formula & system & method & remark & E$_{TS}$ − E$_{IS}$, with the reactants adsorbed separately as the initial state [eV] \\
\hline
step in which adsorbed CHCHCCH and adsorbed O react to give adsorbed CHCCHC and adsorbed OH on Ir(100) & - & RPBE//rev-vdW-DF2 & - & 1.05 \\
reaction Rh(CH2CHCHCH2)(Cp)* + O* → Rh(CH2CHCHCH2)* + cyclo[CH(O)CHCHCHCH]* on Rh(111) precovered with 10.2 O per nm² & in-plane cell area 1.57 nm² & optB88-vdW//rev-vdW-DF2 & the same calculation in rev-vdW-DF2 missed its lab check on clean surfaces' barriers; an adsorbate's ring lies on the surface, and has nearly left its metal; the barrier may be too high, as the path starts above the reactants' lowest state; the barrier may be too low, as DFT didn't follow the whole path; DFT didn't follow the whole path & 1.82 \\
reaction Cu(Cp)* + H* → Cu* + CpH* on Al/Cu-terminated θ-CuAl2(101) & - & optB88-vdW//rev-vdW-DF2 & the same calculation in rev-vdW-DF2 missed its lab check; the saddle is only one stage's, and another may be higher; DFT didn't follow the whole path & 0.97 \\
the reaction MoCp(CO)2(NO)* + O* → MoCp(CO)(NO)* + CO2* on Mo(321) precovered with 10.8 O per nm² & 1.67 nm² cell & rev-vdW-DF2 & this method missed its lab check on clean surfaces' barriers; the barrier may be too high, as the path starts above the reactants' lowest state; the layer rearranges into a higher form than its reference, and a lower one may exist & 2.96 \\